Computed values

- B2 AuY in Pm-3m: PBEsol (remark: doubtful) electron-phonon mass enhancement parameter λ 0.627, mean free path of electrons at 300 K 4.434 nm
- B2 SiRu: PBEsol density of states N(E) averaged over approximately EF ± 0.2 eV 0.131 states/eV per atom, direction-averaged Drude plasma frequency 5.748 eV, ⟨ρλ⟩ (orientational average) 17.09 10⁻¹⁶ Ω m²
- HT-LCO: GW (G0W0 from PBEsol) calculated band-gap energy 1.85 eV
- rock-salt calcium sulphide in Fm-3m: PBE+D3(BJ) me* 0.41 m₀
- Rb in Im-3m, +1.6% biaxial strain in the (001) plane: r2SCAN (remark: doubtful: the k-mesh, or the interpolation on it, may be too coarse) elastic strain energy -0.150 meV per atom, mean in-plane stress (negative in compression) 0.006 GPa
- NiCuAl in I4mm: PET-OMat-S (machine-learned potential) (remark: without LO-TO splitting) highest optical phonon frequency at Γ 302 cm⁻¹
- HfTiN2 in R3m: PET-MAD-S 1.6 (machine-learned potential) volume 13.3 Å^3/atom
- hexagonal diamond Si in P63/mmc: WC me* 0.26 m₀ [measured: Si (phase not stated): electron mass 0.19 m_e (light electrons (smaller of two masses))]
- magnesium cyanamide (MgCN2) in R-3m, +2.4% biaxial strain in the (0001) plane: PBE (remark: doubtful) mh* (harmonic average over directions) 1.287 m₀
- γ-magnesium orthogermanate, +1.5% biaxial strain in the (001) plane: HSE06@PBE calculated direct gap Eg,dir 4.978 eV [measured: Mg2GeO4 (spinel, Fd-3m): optical gap 5.1 eV (film, spectroscopic ellipsometry)]
- defect chalcopyrite CdAl2S4 in I-4: PBEsol (remark: doubtful) mh* (harmonic average over directions) 2.006 m₀
- HfWVC2 in R3m: r2SCAN single-crystal elastic constant C33 490.8 GPa, single-crystal elastic constant C44 145.7 GPa, direction-averaged Drude plasma frequency 4.256 eV, intraband plasma frequency ωp (E ∥ ab) 4.231 eV, Drude plasma energy ħω_p along the c axis 4.304 eV, ⟨ρλ⟩ (orientational average) 15.66 10⁻¹⁶ Ω m²
- Ga3P2N in P3m1: HSE06 calculated band-gap energy 0.00 eV
- fcc iridium in Fm-3m: PBEsol incompressibility 391 GPa [measured: bulk modulus 355 GPa (fcc, 300 K)]
- ZrNb2C in P63/mmc, on the lattice of TiNb2C: PBE calculated band-gap energy 0.00 eV
- zinc-blende beryllium sulphide in F-43m: r2SCAN+D3(BJ) mh* (harmonic average over directions) 0.464 m₀